DFT results

- CaY2Zn9 (space group R-3m): r2SCAN ωp 4.84 eV, vF,rms 5.63 ×10⁵ m/s, ρ0λ product 12.9 ×10⁻¹⁶ Ω m², minimum plasma energy ħω_p 4.44 eV, ħω_p (max) 5.03 eV, ρλ product along the best axis 11.9 ×10⁻¹⁶ Ω m²
- SnRuFeHf (space group F-43m), Mössbauer hyperfine parameters of 99Ru: r2SCAN δ(Ru) relative to metallic Ru -0.41 mm/s, Ru Mössbauer quadrupole coupling constant e²qQ 0.01 mm/s, main component Vzz of the EFG tensor at Ru 0.108 ×10²¹ V/m², EFG asymmetry parameter η at the Ru site 0.00
- Ga4Ca3Ge4 (space group C2/m): r2SCAN R(450 nm) 53 %, R(550 nm) 50 %, R(633 nm) 51 %, R(650 nm) 51 %
- Sr5Pt3 (space group P4/ncc): r2SCAN E_form -0.77 eV/atom
- AgPdBaSb2 (space group P4/nmm): r²SCAN+rVV10 ħω_p (intraband, unscreened) 3.94 eV, lowest of the three principal unscreened plasma energies 2.72 eV, lowest volume plasmon energy Ep 11.59 eV, −ε′/ε″ (633 nm) 0.29, fraction of incident sunlight absorbed by an opaque specimen 43 %, daylight transmittance of a 10 nm film 50 %
- Ga6Pr (space group P4/nbm): r2SCAN shortest Ga–Ga distance 2.45 Å, shortest Pr–Ga bond length 3.19 Å
- Ca2Pt4ZnSi3 (space group P-4m2): r2SCAN imaginary part of the interband dielectric function at 0.5 eV 90, imaginary part of the interband dielectric function at 0.75 eV 54, imaginary part of the interband dielectric function at 1 eV 35, imaginary part of the interband dielectric function at 1.25 eV 23, imaginary part of the interband dielectric function at 1.5 eV 18, imaginary part of the interband dielectric function at 2 eV 12
- FeBa3O5 (space group Fmmm): r²SCAN+U local magnetic moment on Fe 3.16 μ_B
- SnNi2Y2 (space group Immm): r2SCAN shear modulus of elasticity 33.8 GPa, tensile modulus 90.9 GPa, transverse contraction ratio 0.34, D_calc 6.93 g/cm3, bulk modulus of elasticity 95.1 GPa, universal anisotropy index (5G_V/GR + KV/KR − 6) 0.71
- Pa2TeO8 (space group C2/m): r2SCAN shear modulus of elasticity 74.5 GPa, tensile modulus 194 GPa, transverse contraction ratio 0.30, D_calc 8.39 g/cm3, bulk modulus of elasticity 150 GPa, universal anisotropy index (5G_V/GR + KV/KR − 6) 2.4
- V2TlCsO6 (space group C2/c): r2SCAN mean atoms-in-molecules (AIM) charge on Cs 0.90 e, mean atoms-in-molecules (AIM) charge on Tl 0.84 e, mean atoms-in-molecules (AIM) charge on V 2.24 e, mean atoms-in-molecules (AIM) charge on O -1.04 e
- NbCuCs2S4 (space group Fddd): r²SCAN+rVV10 E_form -1.30 eV/atom